DFT (r2SCAN) run on a-In–Ga–Zn–O with cation ratio In:Ga:Zn = 1:4:1, 12 In atoms, defect-free, quenched sample 6 (remark: not checked against measurements; a learned potential made the glass) finished: standard deviation of the initial-state In 1s core-level shift across atoms = 0.31 eV, initial-state min(E_B) − ⟨E_B⟩ for In 1s = -0.53 eV, highest In 1s binding energy shift from the atoms' average in the initial-state approximation = 0.59 eV
DFT (r2SCAN) run on amorphous In-Ga-Zn oxide (In:Ga:Zn = 2:1:2), 28 In atoms, defect-free, quenched sample 6 (remark: not checked against measurements; a learned potential made the glass) finished: standard deviation of the initial-state In 1s core-level shift across atoms = 0.32 eV, initial-state min(E_B) − ⟨E_B⟩ for In 1s = -0.73 eV, highest In 1s binding energy shift from the atoms' average in the initial-state approximation = 0.47 eV